First-principles data

r2SCAN+rVV10 gives CuBeGaSe3 in Cc a first-step O2 uptake by mass of 4.2 %. r2SCAN+rVV10 gives Sc2Se2S in C2/m a first-step O2 uptake by mass of 11.4 %. r2SCAN+rVV10 predicts that Cd4TeSeS2 in I-42m has a first-step O2 uptake by mass of 17.8 %. r2SCAN+rVV10 gives Cu2ZnGeTeS3 in Cm a first-step O2 uptake by mass of 1.3 %.